Calculated properties

When CaRuCuSi2 [I-4m2] is calculated with PBEsol (remark: without LO-TO splitting), the highest Γ-point phonon frequency is 394 cm⁻¹.
We ran SevenNet-0 (machine-learned potential) on Sr₄SbTe₂Cl [#139] (remark: without LO-TO splitting) and found that its highest Γ-point phonon frequency is 134 cm⁻¹.
We ran rVV10 on PbMgBr₄ [#10] (remark: without LO-TO splitting) and found that its highest Γ-point phonon frequency is 232 cm⁻¹.
We ran r2SCAN on Ni₅Fe [#123] (remark: without LO-TO splitting) and found that its highest Γ-point phonon frequency is 297 cm⁻¹.